DFT results

At the DFT-r2SCAN level, SrCu2O3 (Cmmm) shows a Sr a-axis RMS displacement at 298 K of 0.075 Å, an rms displacement of Sr along the b axis at 298 K of 0.087 Å, a r.m.s. amplitude of thermal vibration of Sr along the c-axis at T = 298 K of 0.081 Å, a Cu a-axis RMS displacement at 298 K of 0.062 Å, an rms displacement of Cu along the b axis at 298 K of 0.062 Å and a r.m.s. amplitude of thermal vibration of Cu along the c-axis at T = 298 K of 0.105 Å.